First-principles data

* W3TaGe2Si6 in C2/m: GGA-PBE calculated density 10.07 g/cm^3, mean NN distance 2.652 Å, a-axis lattice constant 8.680 Å, cell parameter along the b axis 3.273 Å, cell length c 12.71 Å, interaxial angle β in the conventional cell 107.1 °
* SiGe5P8 in Pm: GGA-PBE calculated density 3.257 g/cm^3, mean NN distance 2.329 Å, a-axis lattice constant 9.881 Å, cell parameter along the b axis 3.801 Å, cell length c 9.948 Å, interaxial angle β in the conventional cell 119.3 °